DFT results

According to LDA, monoclinic ZrSeTe (P2/m) has a computed VBM–CBM gap of 0.00 eV.
At the r2SCAN level, InAl2As3 (Cc) shows an electron band mass of 0.10 m_0.